Simulation summary

Within DFT-PBEsol, GaAlPSb (Pmm2) (remark: without LO-TO splitting) is found to have a highest optical phonon frequency at Γ of 398 cm^-1.